Simulation summary

We ran r²SCAN on an In atom (bonded to 6 O at 2.11 to 2.35 Å) in amorphous mixed oxide of indium, gallium and zinc in the atomic proportions 5:1:3 (no defects, quench #2) (remark: such values missed their lab check, which had only other elements; a learned potential made the glass; the sign means little, as η is near 1) and found that its ¹¹⁵In quadrupole coupling C_Q (eQV_zz/h) is 127 MHz and its η (EFG) is 0.90.
When SiCl4 adsorbed on a bare InP(110) slab (molecularly adsorbed at 0.68 per nm²) is calculated with HSE06-D3//r2SCAN+rVV10 (remark: the same calculation in r2SCAN+rVV10 missed its lab check; at best metastable, as a reacted form is lower in r2SCAN+rVV10), the ΔE_ads (negative means binding) is -0.71 eV.